First-principles data

An atomically thin sheet of GeSb2S2Te2 in R3m (2-layer slab) was studied in rVV10 (remark: doubtful), where its WF equals 6.36 eV.